Computed values

4H-silicon carbide, Ga substituting for Si adjacent to Cl substituting for C, 4H polytype, charge +1, spin 1/2, on the hexagonal site of C and the hexagonal site of Si, about Cs symmetry, nucleus: Si with 4 C at 1.89 to 1.91 Å and 1 Si at 2.63 Å, 2.63 Å from the atom with the most spin
functional: DD-PBE0 on HSE06 geometries
integrated spin magnetization in the atom's Voronoi volume: 0.050 electrons

zircon (ZrSiO₄), vacant Si site, spin magnetic moments of 1 and 0 μB in charge states -3 and -4, respectively
functional: DFT-HSE06
remark: one charge is never the lowest (negative U); the carrier changes its orbital on the way; such barriers missed their lab check, and real ones can be far lower
classical barrier for electron capture at charge state -3 (configuration-coordinate diagram): 0.63 eV
Marcus-theory energy barrier to electron capture, initial charge -3: 0.68 eV
ΔEb for h⁺ capture (Marcus), initial charge state -4: 0.22 eV

cyclo[CH2CH2CH2CH2CH2] adsorbed on Pt(111)
functional: detailed balance with unit sticking on r2SCAN+rVV10//rev-vdW-DF2
remark: the same calculation in rev-vdW-DF2 missed its lab check on binding energies
log₁₀ of the desorption rate coefficient in s⁻¹ at 200 °C: 7.6
log₁₀ of the desorption rate coefficient in s⁻¹ at 300 °C: 9.0
log₁₀ of the desorption rate coefficient in s⁻¹ at 400 °C: 10.0

monoclinic hafnium oxide (P2₁/c), S substituting for O adjacent to F substituting for O, charge -1, on the O site with 3 Hf at 2.04 to 2.14 Å, atom: Hf with 5 O at 2.12 to 2.21 Å, 1 F at 2.36 Å and 1 S at 2.36 Å, 2.2 Å from the defect
functional: r2SCAN ΔSCF
remark: such values missed their lab check, which had only other elements; the frozen core may make Hf's shifts 10 to 20% too large; less sure, as charge may have moved towards the hole
binding-energy shift of the Hf 4f photoemission peak from its position in the defect-free material: -1.65 eV
final-state relaxation contribution to the Hf 4f BE shift from the perfect-lattice value: -0.92 eV

HfZrO4 (Cmmm), interstitial Ti
functional: DD-RSH-CAM
remark: a lower state may be missing; less sure for a partly filled d or f shell; the carriers may be the host's own; a charge may not be stable; this method missed its lab check
(-/2-) charge transition level below the CBM: 0.54 eV

amorphous mixed oxide of indium, gallium and zinc in the atomic proportions 10:1:1, O atom (neighbours In at 2.09 Å (which has 5 O), In at 2.15 Å (5 O), In at 2.18 Å (6 O)), quenched sample no. 1, free of defects, convolved with a 1 eV broadening function, energies calibrated on the observed peak of ZnO
functional: r2SCAN with half a core hole
remark: not checked against measurements; a learned potential made the glass
O K-edge absorption intensity at the top of peak 1 of 2 (as a cross section): 1.18 Mb
σ_peak (O K-edge, 2nd of 2 peaks): 0.81 Mb

β-Si₃N₄(0001) with a density of 6.0 nm⁻² F and 6.0 nm⁻² NH, recoil ejection of SiF from the surface, kick 50° from the outward normal at a random open azimuth to the group SiF as a whole, which has 3 Si-N bonds to the surface and whose Si lies 1.28 Å below the highest atom, 1.50 nm² cell at 0 K, one trajectory after a recoil of 27.73 eV
functional: r2SCAN molecular dynamics
greatest atomic displacement in the substrate at the instant the recoiling SiF escapes: 1.53 angstrom

amorphous Si₂N₂O terminated with 1.7 NH₂, 3.4 OH and 3.4 NH groups per nm², etch step (*NH)2(*O)SiF + HF(g) + H2O(g) → (*NH)2SiF2 + *OH + H2O(g) (HF breaking the Si-O back bond, with H2O as the proton's relay), Si site with initial bond lengths Si–F 1.59 Å, Si–O 1.64 Å, Si–N 1.69 and 1.71 Å, 1.64 Å bond cleaved, 1.18 nm² cell
functional: RPBE//r2SCAN+rVV10
remark: not checked against measurements; a proton is already shared or passed in the adsorbed state; one patch of a glass that a learned potential made; one site of one small amorphous model; the surface is metastable, as it has a lower form
total adsorption energy of the two co-adsorbed reactants (negative for exothermic adsorption): -0.78 eV

the reaction SiH3N(CH3)2* → N(CH3)2* + SiH3* on Mo(111)
functional: harmonic transition-state theory on RPBE//rev-vdW-DF2
remark: it probably has a faster way to split; no saddle was found on the path
decadic logarithm of the forward rate coefficient in s⁻¹ at 200 °C: 7.6
decadic logarithm of the forward rate coefficient in s⁻¹ at 300 °C: 8.6
decadic logarithm of the forward rate coefficient in s⁻¹ at 400 °C: 9.3
log10 of the backward rate constant in site⁻¹ s⁻¹ at 300 °C and unit coverages: -2.5
log10 of the fraction of gas-phase collisions with the surface that lead to reaction at 300 °C: -0.1

SiO₂(101) (α-cristobalite, 4.9 single silanols/nm²), band of the Si-O stretch of OH bonded to Si (mixed with the bend of OH bonded to Si; motion of the slab's own bonds; the lower in wavenumber of 2 such; one mode per cell) at the reacting site after the step Zr-O-H* + HfCl4 → Zr-O-HfCl3* + HCl (earlier: ZrCl4 binds at O-H and loses Cl as HCl, then H2O replaces the grafted group's Cl with OH, releasing HCl (three times)), A_cell = 1.6 nm²
functional: rev-vdW-DF2
remark: not checked against measurements; the product may have lower forms
IR intensity per cell with the field normal to the surface: 0.0 km/mol

α-Al2O3 (R-3c), N on O's site next to interstitial Cu, charge 0, atom: Cu with 1 N at 1.92 Å, 5 O at 2.04 to 2.18 Å and 2 Al at 2.16 to 2.20 Å, part of the defect
functional: DFT-r2SCAN
net Bader charge on Cu in the ground state: 0.48 e

adsorbate-free Cu(111), Sn atom (bonded to 4 N, and to 2 Cu of the surface) of intact adsorbed Sn(NMe2)4, adsorbate coverage of 0.67 per nm²
functional: r2SCAN ΔSCF on r2SCAN+rVV10 geometries
remark: not checked against measurements; partly dissociated, with a bond stretched by over 18%; at best metastable, as a reacted form is lower
core-level Sn 3d5/2 binding-energy shift (relative to Sn bonded to 4 N in gaseous Sn(NMe2)4, after adding the adsorbate-free surface's work function): -1.54 eV
initial-state part of the Sn 3d5/2 shift (relative to Sn bonded to 4 N in gaseous Sn(NMe2)4, after adding the adsorbate-free surface's work function): 0.84 eV
final-state (screening) part of the Sn 3d5/2 shift (relative to Sn bonded to 4 N in gaseous Sn(NMe2)4, after adding the adsorbate-free surface's work function): -2.38 eV

surface reaction SiH₂I₂* → SiHI₂* + H* over MnP-structured RhSi(011), Si-terminated, axes b < a < c, with a preadsorbed F density of 10.1 per nm², lateral cell area: 1.58 nm²
functional: r2SCAN+rVV10//rev-vdW-DF2
remark: the same calculation in rev-vdW-DF2 missed its lab check on clean surfaces' barriers; the layer has a lower arrangement that the search missed; the barrier may be too high, as the path starts above the reactants' lowest state; the surface itself rearranges; counts from the reactant's rearranged layer; the top may be too high, as its layer is in a higher form than the reactant's; may include a further rebuilding of the surface
apparent activation barrier, referenced to the gas-phase reactant: 0.95 eV

surface-bound CH₃N(CH₂)CH₃ on aluminum-terminated NiAl(100)
functional: rev-vdW-DF2
net atoms-in-molecules (AIM) charge of the adsorbate: -0.88 e
change in work function due to adsorption of one adsorbate per 1.0 nm²: -0.84 eV
largest harmonic frequency of the adsorbed species: 3008 cm-1

beta-gallium oxide (C2/m), vanadium substituting for Ga, minimum-energy configuration at every charge state
functional: DD-r2SCAN
remark: the supercell may bias an open shell's anisotropy; not checked against measurements
algebraically smallest eigenvalue of Pij, the elastic dipole tensor, in the 0 charge state (positive if the crystal expands): 1.9 eV
P2 (q = 0), elastic dipole tensor eigenvalue with P1 ≤ P2 ≤ P3 (positive for expansion): 2.5 eV
highest principal component of the elastic dipole tensor, P_max (charge state 0, positive for expansion of the host): 3.0 eV

MoBr₄(ads) → MoBr₃(ads) + Br(ads) on hexagonal MoSi₂(101̄1) (Si termination)
functional: rev-vdW-DF2
remark: this method puts whole depositions too far uphill; the surface itself rearranges
ΔrE for separately adsorbed species: -0.54 eV